{"compound": "cubic Fr2NaAsBr6 (110)", "space_group": "No. 225", "system": "d_slab = 11.7 Å", "method": "DFT-HSE06", "calculated smallest direct gap [eV]": 3.127}
{"compound": "rhombohedral YRh4Ga2Al", "space_group": "No. 166", "system": "neutral V(Rh) defect (14-fold site), 32-atom host supercell", "method": "PBEsol+DMFT", "largest lasting moment of a d shell in the paramagnet [μB]": 0.051, "largest instantaneous moment of a d shell [μB]": 1.168}
{"compound": "orthorhombic Cd2Zn3S2Se3", "space_group": "No. 44", "system": "neutral S(Se) defect (next to 4 Zn), 30-atom host supercell", "method": "DFT (LDA)", "calculated widest gap near the Fermi level [eV]": 0.719, "calculated gap between filled and empty levels [eV]": 0.719}
{"compound": "LiLa2O3H", "space_group": "Immm", "system": "(010) surface, 9.3 Å film", "method": "BLYP+D3", "electron affinity [eV]": 1.31}
{"compound": "tetragonal Rh4Co5 (100)", "space_group": "No. 139", "system": "d_slab = 7.7 Å", "method": "WC", "density of states within about 0.2 eV of the Fermi level [states/eV per atom]": 1.516, "spin polarisation near the Fermi level [%]": -14.29, "largest spin moment on one atom [μB]": 1.936}
{"compound": "tetragonal NaMgSb", "space_group": "No. 129", "system": "Li(Mg) defect, site fraction 1/8", "method": "DFT-r2SCAN", "lattice constant a [Å]": 4.597, "lattice constant c [Å]": 7.685, "mean distance from the doped site to its 12 nearest neighbours [Å]": 3.214, "change in volume per atom [%]": -1.285}
{"compound": "rhombohedral barium nitride hydride (Ba2NH)", "space_group": "No. 160", "system": "O(N) defect, site fraction 1/7", "method": "DFT-r2SCAN", "lattice constant a [Å]": 3.923, "lattice constant c [Å]": 20.98, "mean distance from the doped site to its 6 nearest neighbours [Å]": 2.745, "change in volume per atom [%]": -1.126}
{"compound": "rhombohedral Hf2GeSb", "space_group": "No. 160", "method": "DFT-r2SCAN", "lattice constant a [Å]": 3.912, "lattice constant c [Å]": 19.99}
{"compound": "monoclinic Na5PuO6", "space_group": "No. 12", "system": "neutral V(Na) defect (site 2 of 3), 36-atom host supercell", "method": "DFT-HSE06", "calculated widest gap near the Fermi level [eV]": 1.607, "calculated gap between filled and empty levels [eV]": 0.253, "net spin moment of the cell [μB]": 2, "largest spin moment on one atom [μB]": 1.569}
{"compound": "monoclinic LaRuSi2 (010)", "space_group": "No. 11", "system": "d_slab = 6.1 Å", "method": "rev-vdW-DF2", "work function [eV]": 3.91}
{"compound": "orthorhombic WMo4Ge10", "space_group": "No. 69", "method": "DFT-r2SCAN", "volume [Å³/atom]": 15.0}
{"compound": "trigonal HfOsP", "space_group": "No. 157", "system": "S(P) defect (next to 6 Hf and 3 Os), site fraction 1/9", "method": "DFT-r2SCAN", "lattice constant a [Å]": 6.360, "lattice constant c [Å]": 3.851, "mean distance from the doped site to its 9 nearest neighbours [Å]": 2.624, "change in volume per atom [%]": -0.086}
{"compound": "tetragonal SrMnPdAs2", "space_group": "No. 119", "method": "MACE-MPA-0 (machine-learned potential)", "remark": "doubtful: it relaxed to a cell whose proportions differ from the given one's by over 8%", "lowest optical phonon at the zone centre (negative if imaginary) [cm⁻¹]": 57.46}
{"compound": "CoPdSi", "space_group": "P4/nmm", "system": "neutral Pd vacancy, 24-atom cell, from the pure elements", "method": "DFT-r2SCAN", "formation energy [eV]": 2.12}
{"compound": "rhombohedral Sc4IrNiCu2", "space_group": "No. 166", "system": "Fe(Ni) defect, site fraction 1/4", "method": "DFT-r2SCAN", "lattice constant a [Å]": 4.531, "lattice constant c [Å]": 22.20, "mean distance from the doped site to its 8 nearest neighbours [Å]": 2.745, "change in volume per atom [%]": -0.331}
{"compound": "rhombohedral Ba2Pd6SiAs", "space_group": "No. 166", "method": "PET-MAD-S 1.6 (machine-learned potential)", "volume [Å³/atom]": 21.4}